DFT results

According to r2SCAN+rVV10, Al1 Ga1 In2 Si1 Te4 (space group P1) has a formation energy from the elements of -0.36 eV atom⁻¹. According to DFT (r2SCAN), Gd2 O7 Po2 (space group Fd3̄m) has a formation energy from the elements of -2.24 eV atom⁻¹. At the r2SCAN+U level, Cr1 Fe1 O3 (space group R32) shows a formation energy from the elements of -2.02 eV atom⁻¹. At the DFT (r2SCAN) level, Co1 Ga2 Ru1 (space group Fm3̄m) shows a formation energy from the elements of -0.27 eV atom⁻¹. At the HSE06+D3 level, Be1 Te2 Zn1 (space group I4̄2d) shows a formation energy from the elements of -0.48 eV atom⁻¹. According to DFT (PBEsol), 3R-AgRhO₂ has a formation energy from the elements of -0.58 eV atom⁻¹. According to r2SCAN+rVV10, O8 Se2 Te1 Ti1 (space group C2/c) has a formation energy from the elements of -1.52 eV atom⁻¹. According to DFT (r2SCAN), Hf3 In1 P2 (space group P6₃/mmc) has a formation energy from the elements of -1.01 eV atom⁻¹. According to DFT (PBEsol), Li1 Ni1 Rh1 Sb1 (space group P4/nmm) has a formation energy from the elements of -0.43 eV atom⁻¹. According to DFT (r2SCAN), As1 Co7 (space group Fm3̄m) has a formation energy from the elements of 0.09 eV atom⁻¹. At the DFT (r2SCAN) level, Na2Cu4TiWTe8 (space group I-4m2) shows a formation energy from the elements of -0.41 eV atom⁻¹. At the DFT (r2SCAN) level, Ag2 Cu1 Ti6 (space group I4/mmm) shows a formation energy from the elements of -0.07 eV atom⁻¹.